Computed values

| formula | symmetry | system | functional | remark | result |
|---|---|---|---|---|---|
| amorphous GaF3 | - | reaction Ga* + 3 F* + 2 PMe3(g) → Ga vacancy + GaF3(PMe3)2(g) at a top Ga atom (originally bonded to 5 F), surface area of 1.39 nm² per cell | rev-vdW-DF2//r2SCAN+rVV10 | not checked against measurements; one site of one small amorphous model | overall reaction energy per removed atom 0.13 eV |
| diffusion of subsurface N toward the stepped Rh(211) surface | - | 1.4 N/nm², most stable site at 2.15–4.3 Å depth → most stable site at depth ≤ 2.15 Å | BEEF-vdW on rescaled rev-vdW-DF2 geometries | the same calculation in rev-vdW-DF2 missed its lab check | overall ΔE‡ (no ZPE correction) 1.06 eV |
| amorphous Ga2O3 | - | O atom (bonded to 3 Ga at 1.78 to 2.00 Å), non-defective cell, melt-quench realization 5 | LAK on r2SCAN geometries | such values missed their lab check; a learned potential made the glass | ¹⁷O QCC (C_Q) 5.02 MHz |
| zinc-blende gallium arsenide | - | Si substitutional on As next to a Si substitutional on As (SiAs–SiAs), charge -1, spin 1/2, about C2v symmetry, nucleus: Ga with 2 Si at 2.43 to 2.44 Å and 2 As at 2.46 Å, 2.43 Å from the atom with the most spin | DD-PBE0 on HSE06 geometries | probably depends on the cell's size | site spin magnetisation (Voronoi-cell integration) 0.069 electrons |
| wurtzite ZnO co-doped with Li (8.33% of cation sites) and Sc (8.33% of cation sites) | - | zero stress, one Zn40Li4Sc4O48 SQS supercell, coherent switching path through the planar layered-hexagonal structure | HSE06 on r2SCAN+rVV10 geometries | not checked against measurements | ferroelectric switching barrier 67.6 meV per formula unit |
| amorphous indium zinc oxide with an atomic In:Zn ratio of 1:2 | - | O atom (bonded to 2 In and 2 Zn; 3.14 Å from the defect) at an O vacancy holding one H (charge -1; as H on metal; the missing O was bonded to 1 In and 3 Zn; nearest metals Zn at 1.9 Å, Zn at 2.1 Å, In at 2.3 Å, Zn at 2.4 Å and Zn at 2.8 Å) | LAK on r2SCAN geometries | such values missed their lab check; a learned potential made the glass; it may ionize in a larger cell; metals trap two of the electrons, and in HSE06 such forms are almost never as stable as charge +1 | ¹⁷O QCC (C_Q) 2.21 MHz |
| single Ge adatom on Ge(100)-(2×1), with one H on each dimer atom | - | - | transition-state theory on rev-vdW-DF2 | the same calculation in r2SCAN+rVV10 missed its lab check on barriers; the prefactor is assumed, and may be tenfold off | hopping rate per path in the easiest direction at 25 °C 3.6e-05 s⁻¹; hopping rate per path in the easiest direction at 100 °C 0.13 s⁻¹; hopping rate per path in the easiest direction at 250 °C 1600 s⁻¹; hopping rate per path in the easiest direction at 400 °C 320000 s⁻¹ |
| uncovered (111) face of iridium | - | band of the Hf-Cl stretch of Cl bonded to Hf (2 modes per cell) at the reacting site after the step HfCl4 → HfCl3* + Cl*, in-plane cell area of 1.0 nm² | GGA-PBEsol | the product may have lower forms | d_avg of the bonds involved in the stretching mode 2.324 Å |
| amorphous In-Ga-Zn-O (In:Ga:Zn = 3:1:1) | - | O atom (neighbours Zn at 2.06 Å (which has 4 O), In at 2.14 Å (6 O), In at 2.20 Å (5 O), In at 2.22 Å (5 O); 2.68 Å from the defect) at an O vacancy (charge +2; the missing O was bonded to 2 In and 2 Zn; nearest metals Zn at 2.2 Å, In at 2.5 Å, Zn at 2.6 Å, In at 2.7 Å and Zn at 3.6 Å), 1 eV line broadening, absolute energy scale set by the measured peak of ZnO | LAK with a full core hole on r2SCAN geometries | such values missed their lab check; a learned potential made the glass | O K-edge onset energy (σ = 0.25 Mb) 531.51 eV; O K-edge XAS centroid (528–548 eV) 537.91 eV; E_peak (O K-edge XAS, peak 1 of 3) 533.7 eV; hν at the 2nd of 3 O K-edge absorption maxima 537.6 eV; hν at O K-edge XAS peak 3 of 3 539.1 eV |
| bare θ-TaN(0001), ending in Ta | - | surface Ta atom (bonded to 3 N, and to 2 C and 2 O of the adsorbate; 0.1 Å above the adsorbate-free surface's top heavy atom) beside reacted Mo(CO)6 (split into C5MoO5 (on Ta) and CO (on Ta)), surface concentration Γ = 1.12 nm⁻² | r2SCAN+rVV10 | the surface is metastable, as it has a lower form; other products may be lower | minimum Ta–N bond length 2.21 Å; longest Ta–N bond length 2.32 Å; shortest Ta–C bond length to the adsorbate 2.30 Å; maximum Ta–C bond distance to the adsorbate 2.41 Å; shortest Ta–O bond length to the adsorbate 2.30 Å; maximum Ta–O bond distance to the adsorbate 2.32 Å |
| amorphous Si3N4 with one added Pd atom | - | charge q = +1, EF − E_VBM = Eg/2, mean of the per-cell minimum-energy sites | PBEsol on r2SCAN geometries | not checked against measurements; a learned potential made the glass; the guest binds to a flaw of the glass in some cells | solution energy with respect to elemental bulk Pd 1.96 eV; solution energy relative to an isolated Pd atom -2.48 eV |
| Si-Si oxidation by ClO⁻(aq) at SiHF-Si (edge of H-passivated Si10 cage, Si(100) cluster model) | - | microsolvated by 3 additional H2O, c(etchant) = 1 mol/L, oxidation in multiple steps | ωB97M-V/SMD//B3LYP-D4 | this method missed its lab check; only the oxidant's O transfer was searched, and its Cl transfer may be much faster | gas-phase electronic energy component of the Gibbs free energy of activation at 25 °C -99.6 kJ/mol; continuum solvation contribution to ΔG‡ at 25 °C 62.1 kJ/mol; zero-point energy contribution to the Gibbs free energy of activation at 25 °C 11.7 kJ/mol; ΔH_therm contribution to ΔG‡(25 °C) -3.2 kJ/mol; −TΔ‡S (25 °C) 65.8 kJ/mol |
| tetragonal (P42/nmc) Hf0.5Zr0.5O2:Ca with Ca at a cation-site fraction of 6.25% and compensating V_O at an O-site fraction of 3.12% | - | epitaxial constraint: polar phase (111), biaxial strain 0%, orientation of lowest energy for this phase, 1 SQS, Hf15Zr15Ca2O62 | HSE06 on r2SCAN+rVV10 geometries | not checked against measurements; the tetragonal cell is distorted, and is tetragonal only on average | HOMO offset relative to the polar Pca2_1 film, with levels aligned at the anions -0.01 eV; conduction band edge relative to that of the polar Pca21 film, with levels aligned at the anions 0.49 eV |
| single Hf atom adsorbed on Zn(0001) | - | - | transition-state theory on RPBE with r2SCAN+rVV10's prefactor | the same calculation in r2SCAN+rVV10 missed its lab check on barriers | hopping rate per path in the easiest direction at 25 °C 0.0052 s⁻¹; hopping rate per path in the easiest direction at 100 °C 5.0 s⁻¹; hopping rate per path in the easiest direction at 250 °C 13000 s⁻¹; hopping rate per path in the easiest direction at 400 °C 990000 s⁻¹ |
| clean Pt(111) single-crystal surface | - | ordered monolayer of the phosphonic acid C12H11O3P (R-PO(OH)2 → RPO3H* + ½ H2, R = biphenyl-4-yl), molecules packed at 5 per nm², 2 to a cell | rev-vdW-DF2 | includes a rearrangement of the surface | mean molecule–substrate bond count 2.5 per molecule; mean bond length between adsorbate O and surface Pt 2.27 Å |
| alpha-alumina | R-3c | Li substitutional on Al (LiAl), total spin moment of 0 μB in the 0 charge state and 1 μB in the -1 charge state | HSE | such values missed their lab check | reorganization energy in charge state -1, from the optimized geometry of charge state 0 5.33 eV |
| pre-reactive complex for gas-phase ligand exchange between RuCl2(CO)3 and Zn(C2H5)2 to form Ru(C2H5)Cl(CO)3 and Zn(C2H5)Cl | - | spin multiplicity 1 | ωB97X-D3(BJ) | - | entropy change from the isolated reactants at 298 K and 1 bar -193.1 J/(mol K); additional inter-reactant Ru–C bond distance 2.69 Å; Mayer bond order (MBO) of the additional Ru–C bond linking the reactants 0.20; additional inter-reactant Ru–H bond distance 1.89 Å; Mayer bond order (MBO) of the additional Ru–H bond linking the reactants 0.20; q_Hirshfeld (first reactant fragment) 0.04 e |
| Mo | Im-3m | cleavage through a sheet of Pd on Mo sites in the (100) plane, 2.52 Pd per nm² or 1 per 4 primitive cells of the plane, neutral cell, cut between atomic planes 1.58 Å apart | r²SCAN | not checked against measurements; r2SCAN probably overstates the clean faces' magnetism | relaxed work of separation W_sep (both surfaces combined) 5.84 J/m^2 |
| amorphous SiO2 with 4.1 OH per nm² | - | band of the symmetric Si-Cl stretch of Cl bonded to Si (mixed with the skeletal bend at Si bonded to two Cl, O and Si; Si-Si stretch of Si bonded to three Cl and Si; the lower in wavenumber of 2 such; one mode per cell) at the reacting site after the step O-H* + Si2Cl6 → O-Si(SiCl3)Cl2* + HCl (SiCl3 = trichlorosilyl), 1.5 nm² cell | r2SCAN+rVV10 | such values missed their lab check in r2SCAN+rVV10; one small patch, and a learned potential made the glass; the product may have lower forms; less sure, as it couples to atoms that were held | harmonic wavenumber 382 1/cm; harmonic vibrational frequency upon H-to-D isotopic substitution 383 1/cm |
| hafnium oxide | Pca2_1 | F substitutional on O next to a F substitutional on O (FO–FO), charge +1, spin 1/2, on the O site with 3 Hf at a mean 2.10 Å and the O site with 3 Hf at a mean 2.10 Å, about C1 symmetry, nucleus: O with 4 Hf at 2.12 to 2.22 Å, 2.12 Å from the atom with the most spin | r2SCAN on HSE06 geometries | this charge is never the stable one; the electron may be partly the host's own; in a test radical the isotropic part was over 25% off the all-electron value | isotropic ¹⁷O HFCC -16.1 MHz; ¹⁷O anisotropic hfi parameter (A∥ − a)/2 -7.86 MHz |
| polar orthorhombic (Pca21) ZrO2 with Ca on 6.25% of the cation sites and compensating vacancies on 3.12% of the O sites | - | (111) film, in-plane biaxial strain 0%, a single quasi-random Zr30Ca2O62 configuration | HSE06 on r2SCAN+rVV10 geometries | not checked against measurements; the polar phase is strongly distorted | calculated energy band gap (counting any defect levels) 5.33 eV |
| the reaction cyclo[CH(SiI2)CHCHCHCH]* → cyclo[CH(SiI)CHCHCHCH]* + I* on Si/Ti-terminated C54-TiSi2(131) (axes a < b < c) | - | - | harmonic transition-state theory on rev-vdW-DF2 | this method missed its lab check on barriers | base-10 logarithm of the forward reaction rate constant in s⁻¹ at 200 °C 10.1; base-10 logarithm of the forward reaction rate constant in s⁻¹ at 300 °C 10.5; base-10 logarithm of the forward reaction rate constant in s⁻¹ at 400 °C 10.7; log10 of the reverse rate coefficient in s⁻¹ per surface site at 300 °C, for unit coverages of the reacting species 4.8 |
| molybdenum at the coincidence-lattice interface of rhodium (111) with the tantalum-terminated (0001) face of WC-type TaN | - | one solute atom per 1.00 nm², with TaN strained 1.5% and 1.5% to fit a 16:13 surface-cell match at 13.9° rotation | GGA-PBEsol | the same calculation in r2SCAN missed its lab check; an idealized interface, with no sites tried inside the TaN; the conductor would break within itself first | Rice-Wang strengthening energy per solute atom (positive = strengthening, negative = embrittling), solute remaining on the TaN surface 1.99 eV |
| transition state of the gas-phase protolysis SiH(N(CH3)2)3 + PH3 → CH3N(CH3)Si(N(CH3)2)(PH2)N(CH3)CH3 + H2 | - | reaction path with 2S+1 = 1 | ωB97X-D3(BJ) | - | magnitude of the imaginary wavenumber 1257 1/cm; additional inter-reactant Si–H bond distance 1.69 Å; Mayer bond order (MBO) of the additional Si–H bond linking the reactants 0.25; additional inter-reactant H–P bond distance 2.83 Å; Mayer bond order (MBO) of the additional H–P bond linking the reactants 0.13; q_Hirshfeld (first reactant fragment) 0.12 e |
| free-standing (001) slab of monoclinic (P21/c) Hf0.5Zr0.5O2 with 6 cation layers | - | 2×1 lateral cell, Hf and Zr alternating plane by plane, bare surfaces, 2 Dy on Hf sites and 1 O vacancy per 53 Å² cell, dopants in the middle layers | one-shot HSE06 on r2SCAN+rVV10 orbitals and geometries | not checked against measurements | Dy incorporation energy per Dy (bixbyite Dy2O3 in, monoclinic HfO2 out) 0.605 eV per Dy |
| amorphous In-Ga-Zn-O (In:Ga:Zn = 3:2:1) | - | O atom (bonded to 3 In and 1 Ga; 3.56 Å from the defect) at an O vacancy (charge 0; the missing O was bonded to 1 In, 1 Ga and 1 Zn; nearest metals Zn at 2.1 Å, In at 2.3 Å, Ga at 2.5 Å, Ga at 2.6 Å and Zn at 3.2 Å) | r²SCAN | such values missed their lab check; a learned potential made the glass | ¹⁷O QCC (C_Q) -2.70 MHz; EFG tensor asymmetry 0.46 |
| gas-phase oxidative addition TaHCp2 + SiH4 → TaH2(SiH3)Cp2 | - | - | PW6B95-D3(BJ)//ωB97X-D3(BJ) | the same calculation in ωB97M-V missed its lab check on activation energies; one step's saddle wasn't found in DFT; strong spin-orbit coupling is left out | enthalpy of the transition state at 298 K relative to the separated reactants for step 1 of 2 on the triplet pathway 71.1 kJ/mol |
| amorphous In-Ga-Zn oxide (In:Ga:Zn = 1:3:2) | - | O atom (neighbours Ga at 1.83 Å (which has 4 O), Ga at 1.90 Å (4 O), In at 2.26 Å (6 O)), defect-free, quenched sample 7, 1 eV broadening, energy scale calibrated to ZnO's measured peak | r2SCAN with half a core hole | not checked against measurements; a learned potential made the glass | O K-edge XANES peak height (absolute cross section, peak 1 of 4) 1.14 Mb; σ_abs at O K-edge peak 2 of 4 1.13 Mb; peak absorption cross section σ_peak at the oxygen K edge (3rd peak out of 4) 0.86 Mb; oxygen K-edge X-ray absorption cross section at peak 4 of 4 0.42 Mb |
| uncovered (110) face of tungsten | - | band of the symmetric C-H stretch of CH3 bonded to Si (one mode per cell) at the reacting site after the step SiMe3(NMe2) → SiMe3* + NMe2*, in-plane cell area of 1.1 nm² | r2SCAN+rVV10 | such values missed their lab check in r2SCAN+rVV10; the product may have lower forms | harmonic wavenumber 2988 1/cm; Morse estimate of the anharmonic vibrational wave number 2860 1/cm; harmonic vibrational frequency upon H-to-D isotopic substitution 2146 1/cm |
| Ru substituting for Ti at the coincidence interface of C54 TiSi2(001) with Ru(0001) | - | substituting on the most compressed Ti site, one solute atom per 0.79 nm², matched at 1:3 surface cells, rotated by 29.9°, Ru strained by 2% and 1.4%, with a the shortest axis and c the longest | r²SCAN | not checked against measurements; an idealized interface, with no sites tried inside the Ru | segregation energy E_seg (zero: solute substituting in bulk TiSi2, negative: bound) -0.38 eV |
| rutile GeO2 (P42/mnm) with F/(F+O) = 1.04% (7.5×10²⁰ cm⁻³) | - | periodic array of neutral dopants, at the undoped r2SCAN lattice, site symmetry mm2 | r²SCAN | not checked against measurements | average distance from F to its nearest neighbors 2.034 Å; shortest nearest-neighbour bond length at the fluorine atom 2.022 Å; longest F nearest-neighbor bond length 2.057 Å; F displacement from the substitutional site 0.02 Å; mean radius R1 of the replaced atom's first coordination shell in the dopant-free host 1.888 Å |
| amorphous gallium zinc oxide with an atomic Ga:Zn ratio of 5:1 | - | Ga atom (bonded to 5 O; 3.78 Å from the defect) at an O vacancy (charge 0; the missing O was bonded to 2 Ga and 1 Zn; nearest metals Ga at 1.6 Å, Ga at 1.7 Å, Zn at 2.6 Å, Ga at 3.0 Å and Ga at 3.3 Å) | LAK on r2SCAN geometries | such values missed their lab check; a learned potential made the glass | C_Q(⁷¹Ga) 19.1 MHz |